Task: estimate the r²SCAN result for Co₂Si₃Ta₃ (Cmcm, #63) (element: Co).
Answer: Vzz(Co) 3.09 10²¹ V/m², Co quadrupolar asymmetry parameter ηQ 0.04, quadrupolar coupling constant (CQ) of ⁵⁹Co 31.41 MHz and ν_NQR of the highest-frequency ⁵⁹Co line 6.73 MHz